With r2SCAN+U, we obtain for Mo2CuO6 (#38) a magnetic moment per atom of 0.00 μ_B/atom.

Calculations on Sc4Ba3O9 (#148) with r2SCAN+rVV10 yield a magnetic moment per atom of 0.00 μ_B/atom.

With r2SCAN+rVV10, we obtain for GaCdLiS3 (#58) a magnetic moment per atom of 0.00 μ_B/atom.

With r2SCAN, we obtain for yttrium(III) fluoride (#165) a magnetic moment per atom of 0.00 μ_B/atom.